Computed values

Compound  Symmetry  System  Method  Remark  Change in rigid work of separation per Sn atom relative to the pure crystal [eV]  Peak cohesive stress in unrelaxed cleavage, approximated by the stress at r2SCAN's peak-stress opening [GPa]  Relative change in maximum cleavage stress with respect to the pristine crystal, estimated at the separation where the r²SCAN traction peaks [%]
Cu  Fm-3m  decohesion at a (111) layer of tin atoms substituting for copper, Sn areal density 2.01 nm⁻², i.e. 1 per 9 in-plane primitive cells, uncharged cell, interlayer spacing 2.06 Å at the cut  PBEsol on rescaled r2SCAN geometries  not checked against measurements  -1.05  21.6  -9.0